{"compound": "cubic ZnS", "system": "point defect Sc_Zn, growth conditions chosen to minimise the dopant's formation energy, chemical potentials of -2.56 eV (Sc) and 0 eV (Zn) referenced to the elements", "method": "r2SCAN with HSE06 band edges", "remark": "not checked against measurements", "E_form at the VBM (q = +1) [eV]": -0.96, "E_form at the VBM (q = -1) [eV]": 5.62, "ΔHf (EF = E_VBM + Eg/2) [eV]": 0.73}
{"compound": "AlN", "system": "point defect Tc_Al, charge +1, spin 1/2, about Cs symmetry, nucleus: Al with 4 N at 1.89 to 1.91 Å, 3.22 Å from the atom with the most spin", "method": "DD-PBE0 on HSE06 geometries", "²⁷Al quadrupolar coupling constant [MHz]": -1.60, "atomic spin population (Voronoi partitioning) [electrons]": 0.005}
{"compound": "zircon-type HfSiO₄", "system": "Al_Si-P_Si complex, charge +1, spin 1/2, about Cs symmetry, nucleus: Al with 4 O at 1.70 to 1.81 Å, part of the defect, 1.81 Å from the atom with the most spin", "method": "r2SCAN on HSE06 geometries", "atomic spin population (Voronoi partitioning) [electrons]": -0.009}
{"compound": "vacancy on the C site near the SiO₂-on-4H-SiC(112̄0) interface", "system": "0.7 Å inside the 4H-SiC as measured from interface 1, site with 4 bonds to Si", "method": "HISS", "remark": "one site in one model; the defect moves or rebonds away from this site; includes a wider rearrangement of the stack; the same calculation in HSE06 missed its lab check", "U_eff = E(q+1) + E(q−1) − 2E(q) at q = 0 [eV]": 1.36, "U_eff = E(q+1) + E(q−1) − 2E(q) at q = -1 [eV]": 0.16}
{"compound": "hydroxylated bixbyite In₂O₃(111) substrate with 3.4 × 10¹⁴ bridging OH groups/cm²", "system": "C atom (in C5H7O2; bonded to O and 2 C; one of 2 alike) of reacted acetylacetone (enol) (split into C5H7O2 (on In) and H (on O)), adsorbate coverage of 0.56 per nm²", "method": "r2SCAN ΔSCF on r2SCAN+rVV10 geometries", "remark": "not checked against measurements; other products may be lower", "initial-state part of the C 1s shift (relative to C bonded to O and 2 C in gaseous Hacac, C-O 1.25 Å, C-C 1.43 to 1.50 Å) [eV]": -0.06}
{"compound": "(100)-oriented Si slab with a 2×1 reconstruction and every dimer atom singly terminated by F", "system": "one impact of a neutral 25 eV Cl atom, incident along the surface normal, aim point 0.1 Å from the topmost Si, trajectory 0.59 Å from F (1.5 Å above the top) and 0.10 Å from a top Si, T = 0 K", "method": "r2SCAN molecular dynamics", "remark": "one trajectory, not a mean", "Cl projectile depth at deepest penetration (from the topmost host atom, positive downward) [Å]": 0.42, "nearest approach of the impinging particle to any fluorine atom [Å]": 1.35, "nearest approach of the impinging particle to any silicon atom [Å]": 1.83, "maximum recoil energy of any Si target atom [eV]": 8.37, "maximum recoil energy of any F target atom [eV]": 14.74}
{"compound": "4H-SiC", "space_group": "P63mc", "system": "F on C's site next to Ga on Si's site, 4H polytype, charge +1, spin 1/2, on the hexagonal site of Si and the quasi-cubic site of C, about C1 symmetry, nucleus: Si with 4 C at 1.84 to 1.90 Å, 3.14 Å from the atom with the most spin", "method": "DD-PBE0 on HSE06 geometries", "remark": "this charge is never the stable one; the isotropic part lacks core polarization", "isotropic hyperfine constant a(²⁹Si) [MHz]": -81.4, "silicon-29 dipolar hyperfine coupling constant (A∥ − A_iso)/2 [MHz]": -1.21}
{"compound": "the gas-phase protolysis SiH2ClCH3 + H2 → SiH3Cl + CH4", "method": "ωB97M-V//ωB97X-D3(BJ)", "Eckart tunneling correction factor for the highest transition state at 100 °C": 3.6, "Eckart tunneling correction factor for the highest transition state at 200 °C": 2, "Eckart tunneling correction factor for the highest transition state at 300 °C": 1.6, "Eckart tunneling correction factor for the highest transition state at 400 °C": 1.4}
{"compound": "Be", "space_group": "#194", "system": "tensile axis ∥ [101̄0], all other σij = 0", "method": "r2SCAN", "length of the most stretched Be–Be bond at 0% tensile strain [Å]": 2.263, "length of the most stretched Be–Be bond at 1% tensile strain [Å]": 2.280, "length of the most stretched Be–Be bond at 2.5% tensile strain [Å]": 2.305, "length of the most stretched Be–Be bond at 5% tensile strain [Å]": 2.348, "length of the most stretched Be–Be bond at 7.5% tensile strain [Å]": 2.391, "length of the most stretched Be–Be bond at 10% tensile strain [Å]": 2.435}
{"compound": "OH⁻-induced splitting of SiF₃-OSiH₃ (SiO₂ model cluster) at its Si–O bond under aqueous conditions", "system": "microsolvated by 4 extra waters, 1 mol/L etchant, associative route", "method": "ωB97M-V/SMD//B3LYP-D4", "remark": "this method missed its lab check; in ωB97M-V/SMD it lies below a neighboring minimum, so is no barrier from that side", "G_rel of the 3rd TS (2 H transfers, T = 25 °C, separated reactants as reference) [kJ mol⁻¹]": -18.6, "ΔG_TS4 relative to the sum of the isolated reactants (H transfer, T = 25 °C) [kJ mol⁻¹]": -24.1}
{"compound": "TaSi₂", "space_group": "#180", "system": "point defect Nb_Ta", "method": "PBEsol on r2SCAN geometries", "remark": "not checked against measurements", "Nb impurity formation energy, referenced to bulk Nb and bulk Ta [eV]": -0.24}
{"compound": "Hf(NH)Br₃(a) → HfBr₃(a) + NH(a), HfN(100), Hf/N termination", "method": "r2SCAN+rVV10//rev-vdW-DF2", "remark": "this method puts whole depositions too far uphill", "reaction energy with each species adsorbed separately [eV]": 2.19}
{"compound": "C", "space_group": "Fd-3m", "system": "Ag on C's site, charge 0, spin 3/2, about Td symmetry, nucleus: C with 4 C at 1.52 to 1.54 Å, 5.06 Å from the atom with the most spin, mean of 12 alike", "method": "r2SCAN on HSE06 geometries", "remark": "in a test radical the isotropic part was over 25% off the all-electron value", "¹³C Fermi contact term a [MHz]": 2.48, "dipolar part of the ¹³C hyperfine interaction, (A∥ − A_iso)/2 [MHz]": 0.50}
{"compound": "MgO", "space_group": "Fm-3m", "system": "N on O's site next to Ti on Mg's site, charge 0, C4v symmetry, local vibrational mode: the only one, mainly a stretch of Ti-N", "method": "r2SCAN", "fraction of the mode's kinetic energy localized on the defect's N atom": 0.73, "kinetic energy distribution (KED) fraction for one titanium atom 1.89 Å from the defect's nitrogen": 0.09, "vibration angle of the defect's N atom from a ⟨100⟩ direction [°]": 0}
{"compound": "protolytic elimination of HBr from TiBr₄ + PH₃ to form Ti(PH₂)Br₃ in the gas phase", "method": "transition-state theory with Eckart tunneling on CCSD(T)//ωB97X-D3(BJ)", "remark": "the same calculation in ωB97M-V missed its lab check on rates; its basis overbinds saddles with such heavy atoms, so the barrier is probably too low", "log₁₀[k∞(100 °C)/(cm³ molec⁻¹ s⁻¹)]": -34.5, "log₁₀[k∞(200 °C)/(cm³ molec⁻¹ s⁻¹)]": -29.9, "log₁₀[k∞(300 °C)/(cm³ molec⁻¹ s⁻¹)]": -26.8, "log₁₀[k∞(400 °C)/(cm³ molec⁻¹ s⁻¹)]": -24.6}
{"compound": "Ta3N5", "space_group": "Cmcm", "system": "interstitial K, with chemical potentials relative to the elements of -0.75 eV for K", "method": "r2SCAN with HSE06 band edges", "remark": "a lower state may be missing; not checked against measurements", "E_form at the VBM (q = +1) [eV]": -0.26, "ΔHf (EF = E_VBM + Eg/2) [eV]": 0.88}
{"compound": "single Zn adatom at a type-A step edge (square microfacet) of Ir(111)", "method": "r2SCAN+rVV10", "nearest-neighbour distance to Ir at the foot of the step [Å]": 2.56, "Bader net atomic charge at the bottom of the step [e]": 0.50, "absolute Hirshfeld spin moment at the foot of the step [μ_B]": 0.00}
{"compound": "vacuum-separated HfO₂ (101) slab containing 5 cation planes and constructed from the tetragonal structure (space group P42/nmc)", "system": "Miller indices refer to a 3.6 × 3.6 × 5.2 Å cell, 2 O per 45 Å² cell on each surface replaced by 2 F each", "method": "PBEsol on r2SCAN+rVV10 geometries", "remark": "not checked against measurements; the bare film is only metastable; it may have no barrier to the lower form; only metastable", "energy of the exchange reaction between the bare film and HF, evolving H₂O, per O replaced by 2 F (negative if exothermic) [eV]": -2.018}
{"compound": "short-circuited Ru(0001)/Hf₀.₅Zr₀.₅O₂(111)/Ru(0001) capacitor with a polar Pca2_1 film", "system": "6 cation planes thick, ordered alloy, hcp Ru strained to fit the film, abrupt single-domain model, polarization counted from cubic fluorite, with Zr in place of all the outermost cations at its top interface, at the bottom electrode", "method": "TASK on r2SCAN+rVV10 geometries", "remark": "the same calculation in r2SCAN+rVV10 missed its lab check; includes any change in the interface's bonding", "switching-induced shift of the electron injection barrier (P away from minus toward the electrode) [eV]": -0.21}
{"compound": "O vacancy near the SiO₂/Si₀.₅Ge₀.₅(001) interface, with Si₀.₅Ge₀.₅ strained to Si", "system": "5.7 Å into the amorphous SiO2 from interface 1, total charge 0, reaction: Si-Si + a free H atom → Si• + H-Si, or a bridge of H", "method": "HISS", "remark": "one path at one site in one model; not checked against measurements", "ETS − EIS [eV]": 0.05, "reverse barrier [eV]": 2.10, "ΔE_rxn [eV]": -2.05}
{"compound": "InP", "system": "point defect Nb_In, net magnetization 1 μB (q = +1), 2 μB (q = 0)", "method": "r2SCAN", "remark": "such values missed their lab check", "luminescence band width at 0 K for capture of an electron by the defect with charge +1 [eV]": 0.13, "PL band width W(0 K) for hole capture by the 0 state [eV]": 0.13}
{"compound": "elementary step Si₂H₆(ad) → SiH₃SiH₂(ad) + H(ad) on acac-modified Ru(0001) (ligand density 2.5 nm⁻²)", "system": "1.59 nm² cell, acac: acetylacetonate", "method": "RPBE//rev-vdW-DF2", "remark": "any barrier to entering the layer is left out; the top lies below the separated reactants or products", "transition-state energy relative to the gas-phase reactant [eV]": -2.80}
{"compound": "amorphous In-Ga-Zn oxide (In:Ga:Zn = 3:2:1)", "system": "O atom (bonded to 1 In and 2 Ga; 2.63 Å from the defect) at interstitial H (charge -1; as a hydroxyl; nearest metals Ga at 2.6 Å, Ga at 2.6 Å, In at 2.6 Å, Ga at 2.6 Å and In at 2.7 Å)", "method": "r2SCAN", "remark": "not checked against measurements; a learned potential made the glass; it may ionize in a larger cell; metals trap two of the electrons, and in HSE06 such forms are almost never as stable as charge +1; without the cell's charged background, about 0.2 eV higher per unit of positive charge; with the core hole its sign may differ", "ΔEB(O 1s, initial state) with respect to the pristine-film O average [eV]": 0.34, "initial-state O 1s core-level binding energy shift relative to the same atom in the defect-free structure [eV]": 0.04}
{"compound": "θ-TaN", "space_group": "#187", "system": "Co_Ta-v_Ta complex, at the lowest point of the migration energy curve", "method": "r2SCAN", "remark": "a rival form or path lies close; not checked against measurements", "Ω_rel [Å3]": -6.6}
{"compound": "bare WC(0001), ending in W", "system": "ordered monolayer of the thiol C12H26S (R-SH → RS* + ½ H2, R = dodecyl), surface density 4.55 molecules per nm², 1 in each cell", "method": "optB88-vdW on rev-vdW-DF2 geometries", "remark": "not checked against measurements", "average reaction energy per adsorbate (uncoated surface and gas as reference, negative = favourable) [eV]": -3.76}
{"compound": "CdS", "space_group": "F-43m", "system": "cleavage on the (111) plane, cut between atomic planes 2.54 Å apart, with Cd outermost on one side and S on the other", "method": "r2SCAN", "decohesion stress at 1.4 Å opening without atomic relaxation [GPa]": 8.33, "decohesion stress at 1.9 Å opening without atomic relaxation [GPa]": 4.85, "decohesion stress at 2.6 Å opening without atomic relaxation [GPa]": 2.43, "decohesion stress at 3.6 Å opening without atomic relaxation [GPa]": 0.91}
{"compound": "bare W(110)", "system": "ordered monolayer of the thiol C18H38S (R-SH → RS* + ½ H2, R = octadecyl), 4.04 molecules per nm², 2 per cell", "method": "BEEF-vdW on rev-vdW-DF2 geometries", "remark": "not checked against measurements", "average reaction energy per adsorbate (uncoated surface and gas as reference, negative = favourable) [eV]": -3.25, "Φ_bare [eV]": 5.07}
{"compound": "α-cristobalite SiO₂(101) surface with 4.9 single silanol groups per nm²", "system": "band of the O-H stretch of OH bonded to La (one mode per cell) at the reacting site before the step La-O-H* + HfCl4 → La-O-HfCl3* + HCl (earlier: LaCp3 binds at O-H and loses Cp as CpH, then H2O replaces the grafted group's Cp with OH, releasing CpH (twice)), 1.6 nm² per periodic cell", "method": "rev-vdW-DF2", "remark": "not checked against measurements; other bonds also changed, which the equation doesn't show", "IR intensity per cell with the field normal to the surface [km/mol]": 65}
{"compound": "reaction Ni(dmap)2* → Ni(dmap)* + dmap* on Al-terminated Ni2Al3(10-11)", "system": "dmap: 1-dimethylamino-2-propoxide", "method": "RPBE//rev-vdW-DF2", "activation energy from the adsorbed reactant [eV]": 0.45, "transition-state energy relative to the gas-phase reactant [eV]": -2.98}
{"compound": "TiZrPb₂O₆", "space_group": "#160", "system": "point defect Rh_Zr", "method": "r2SCAN with HSE06 band edges", "ZPL position for hole capture by a center of charge -5 [eV]": 2.65, "Franck–Condon shift for hole capture at charge -5 [eV]": 0.63, "mean phonon energy of the q → q + 1 hole-capture transition with q = -5 [meV]": 39, "S (Huang–Rhys, lower bound) for h⁺ capture at q = -5": 16.2, "classical activation barrier to radiationless hole capture at a centre of charge -5 [eV]": 1.64, "PL band width W(300 K) for hole capture by the -5 state [eV]": 0.46}
{"compound": "AlTiN₂", "space_group": "#141", "system": "V_Ti–Cl complex, Cl, neighbour shell 6 N/3 Ti/1 Al, one Al sitting on an Ti site instead of its own", "method": "r2SCAN", "remark": "not checked against measurements; the small cell strains the interstitial, raising its energy; the lone vacancy reconstructs, with one Al atom moved from its own site to a site of Ti", "Eb of interstitial Cl to the vacancy (no ZPE, Eb > 0 for attraction) [eV]": 1.69, "ZPE-corrected binding energy of interstitial chlorine to the vacancy (positive for attraction) [eV]": 1.68}
{"compound": "Pd_Ru substitutional defect in amorphous Ru₈₀P₂₀", "system": "site-averaged", "method": "RPBE on r2SCAN geometries", "remark": "the same calculation in r2SCAN missed its lab check; a learned potential made the glass; sites were chosen for an easy hop of the host's atom", "excess activation energy of vacancy-mediated hopping over Ru's own (hop barrier difference less vacancy binding) [eV]": -0.44}